Simulation summary

formula & case & functional & remark & result \\
\hline
gaseous AlCl(OSiH3) & name: chloro(siloxo)aluminium & binary-encounter-Bethe (BEB) theory on Hartree-Fock orbitals with an ωB97M-V threshold & this method missed its lab check & peak total electron-impact ionization cross section 11.1 Å² \\
gaseous SnEt3 & name: triethyltin & binary-encounter-Bethe (BEB) theory on G0W0 levels//ωB97X-D3(BJ) & this method missed its lab check & peak total electron-impact ionization cross section 23.6 Å² \\
gaseous NbF3Cl2 & name: dichlorotrifluoroniobium & binary-encounter-Bethe (BEB) theory on G0W0 levels//ωB97X-D3(BJ) & not checked against measurements & peak total electron-impact ionization cross section 13.5 Å²; electron energy at the peak of the ionization cross section 90 eV \\
gaseous InMe(SMe) & name: (methanethiolato)(methyl)indium & binary-encounter-Bethe (BEB) theory on G0W0 levels//ωB97X-D3(BJ) & this method missed its lab check & peak total electron-impact ionization cross section 15.7 Å² \\